DFT results

Formula  Symmetry  Case  Method  Remark  Result
GaInMgF6(11-20) slab  P312, No. 149  terminated by F over F and F  DFT (r2SCAN)  -  outward relaxation of surface F atoms relative to the slab center 0.00 Å
Sr3ScCrO6  R-3c  neutral Sc vacancy, Sc-rich  r2SCAN+U  -  formation enthalpy 9.25 eV
monoclinic ZrO2  -  carbon–silicon complex (C_O–Si_Zr)  PBE0  the host may rearrange around C_O–Si_Zr(+6); C_O–Si_Zr(+6) may not be converged  transition level (6+/4+) above Ev 2.36 eV
CoWP2  P6_3/mmc, No. 194  -  DFT (r2SCAN)  -  mean atomic volume 13.1 Å3/atom